DFT results

* AgCuAl (P3m1), (11-20) surface, 5.6 Å film: DFT (PBEsol) mean NN distance 2.495 angstrom, film thickness measured between the outermost atomic centers 4.213 angstrom, shortest interatomic contact 2.409 angstrom
* TiN, (001) facet, film thickness 8.5 Å: DFT (LDA) work function 3.11 eV; vs measured: TiN (Fm-3m): work function = 3.74 eV (approximate value)
* InBi₂SbS₂Te₄ (Pm), isolated sheet, 2-layer-thick film: HSE06@PBE (remark: doubtful) E_vac − E_CBM 4.22 eV
* Ti₂Zr₂S₅Se₃, isolated sheet: hybrid DFT (HSE06) IP 5.97 eV